First-principles data

- BaAu2SnTe4 in I222: GAM (remark: doubtful: it relaxed to a cell whose proportions differ from the given one's by over 8%) ΔE_f -0.50 eV per atom
- CaCuGaAl2 in I4mm: WC ΔE_f -0.40 eV per atom
- trigonal MgYAlSn2 in P3m1: r2SCAN ΔE_f -0.40 eV per atom
- V2MoZn in P4/nmm: LDA (remark: doubtful: it includes the strain energy of another functional's geometry) ΔE_f 0.02 eV per atom
- Sc6Co4NiPd in I4/mmm: HSE06 ΔE_f -0.61 eV per atom
- W3MoC4 in Pmm2: PET-OMat-S (machine-learned potential) ΔE_f -0.19 eV per atom
- tetragonal SrAu2As2 in I4/mmm: LDA (remark: doubtful: it includes the strain energy of another functional's geometry) ΔE_f -0.47 eV per atom
- tetragonal Nb2PtPd in P4/mmm: HSE06 ΔE_f -0.59 eV per atom
- rhombohedral Sr2CuAl in R3m: r2SCAN ΔE_f -0.15 eV per atom
- monoclinic Sr2SbSnBi in P21/m: rev-vdW-DF2 (remark: doubtful: it includes the strain energy of another functional's geometry) ΔE_f -0.60 eV per atom
- tetragonal ordered Sn0.2Si0.8C in I-4m2: PBEsol ΔE_f 0.00 eV per atom
- trigonal Rb3ClBr2 in P-3m1: MACE-MPA-0 (machine-learned potential) ΔE_f -1.94 eV per atom